We ran r2SCANh on PbMg15Zn16S32 [#119] and found that its bandgap calculated with spin–orbit coupling (SOC) is 2.62 eV, its ρ_calc is 3.21 g/cm3 and its energy above the convex hull of competing phases is 49 meV per atom. When Sn24Ge7O37(SeO3) [#1] is calculated with r2SCANh, the bandgap calculated with spin–orbit coupling (SOC) is 2.58 eV, the ρ_calc is 5.59 g/cm3 and the energy above the convex hull of competing phases is 168 meV per atom. When Mg8Hg3CdSe12 [#1] is calculated with HSEsol, the bandgap calculated with spin–orbit coupling (SOC) is 2.15 eV, the ρ_calc is 4.83 g/cm3 and the energy above the convex hull of competing phases is 25 meV per atom. We ran hybrid DFT (HSE06) on Ca16Bi31ScO64 [#8] and found that its bandgap calculated with spin–orbit coupling (SOC) is 2.82 eV. When CaMg15Ge8Si8N32 [#1] is calculated with r2SCANh, the bandgap calculated with spin–orbit coupling (SOC) is 3.79 eV, the ρ_calc is 3.85 g/cm3 and the energy above the convex hull of competing phases is 71 meV per atom. When Y15ScZr16O56 [R-3m] is calculated with hybrid DFT (HSE06), the bandgap calculated with spin–orbit coupling (SOC) is 4.35 eV. When Mg8Cd15SnS24 [#1] is calculated with r2SCANh, the bandgap calculated with spin–orbit coupling (SOC) is 1.76 eV, the ρ_calc is 3.89 g/cm3 and the energy above the convex hull of competing phases is 30 meV per atom. When TlLa7Nb24O72 [#8] is calculated with hybrid DFT (HSE06), the bandgap calculated with spin–orbit coupling (SOC) is 3.22 eV. When Cu16SbP15N32 [I-4] is calculated with r2SCANh, the bandgap calculated with spin–orbit coupling (SOC) is 2.64 eV, the ρ_calc is 5.46 g/cm3 and the energy above the convex hull of competing phases is 47 meV per atom. When Ga8Al8As8P7N [#1] is calculated with HSEsol, the bandgap calculated with spin–orbit coupling (SOC) is 1.37 eV, the ρ_calc is 4.07 g/cm3 and the energy above the convex hull of competing phases is 116 meV per atom. When Be8PbGe7As4P12 [#1] is calculated with r2SCANh, the bandgap calculated with spin–orbit coupling (SOC) is 1.19 eV, the ρ_calc is 4.13 g/cm3 and the energy above the convex hull of competing phases is 36 meV per atom. We ran hybrid DFT (HSE06) on La15LuSi24O72 [#1] and found that its bandgap calculated with spin–orbit coupling (SOC) is 6.12 eV. When Mg4Zn12Se15S [Cm] is calculated with r2SCANh, the bandgap calculated with spin–orbit coupling (SOC) is 2.69 eV, the ρ_calc is 4.66 g/cm3 and the energy above the convex hull of competing phases is 17 meV per atom. We ran hybrid DFT (HSE06) on Ti9GeO20 [#12] and found that its bandgap calculated with spin–orbit coupling (SOC) is 3.35 eV. When Cu4Rh4(TeO4)(SO4)7 [#8] is calculated with hybrid DFT (HSE06), the bandgap calculated with spin–orbit coupling (SOC) is 1.87 eV, the ρ_calc is 3.89 g/cm3 and the energy above the convex hull of competing phases is 95 meV per atom. We ran HSEsol on Tl24Mg3SnCl32 [#221] and found that its bandgap calculated with spin–orbit coupling (SOC) is 2.93 eV, its ρ_calc is 5.19 g/cm3 and its energy above the convex hull of competing phases is 16 meV per atom. We ran hybrid DFT (HSE06) on LaNb3O9 [C2/m] and found that its bandgap calculated with spin–orbit coupling (SOC) is 3.24 eV. Experimentally, LaNb3O9 (perovskite) has a band gap of 3.22 eV. When SrMg7Zn56O64 [#8] is calculated with hybrid DFT (HSE06), the bandgap calculated with spin–orbit coupling (SOC) is 2.80 eV. We ran hybrid DFT (HSE06) on La3NdGa4O12 [#6] (remark: 4f levels left out) and found that its bandgap calculated with spin–orbit coupling (SOC) is 5.47 eV. We ran hybrid DFT (HSE06) on NaBa4Sb3O12 [Im-3m] and found that its bandgap calculated with spin–orbit coupling (SOC) is 3.58 eV. We ran hybrid DFT (HSE06) on Ga8BiAs7 [#216] and found that its bandgap calculated with spin–orbit coupling (SOC) is 0.22 eV, its ρ_calc is 5.59 g/cm3 and its energy above the convex hull of competing phases is 34 meV per atom. When Ba16Ti7GeSe32 [#8] is calculated with HSEsol, the bandgap calculated with spin–orbit coupling (SOC) is 2.68 eV, the ρ_calc is 5.02 g/cm3 and the energy above the convex hull of competing phases is 0 meV per atom. When LuSb15Br48 [#8] is calculated with HSE06+D3, the bandgap calculated with spin–orbit coupling (SOC) is 3.43 eV, the ρ_calc is 4.83 g/cm3 and the energy above the convex hull of competing phases is 23 meV per atom. We ran hybrid DFT (HSE06) on Ca8TiSn15O40 [Cm] and found that its bandgap calculated with spin–orbit coupling (SOC) is 3.47 eV, its ρ_calc is 5.14 g/cm3 and its energy above the convex hull of competing phases is 84 meV per atom.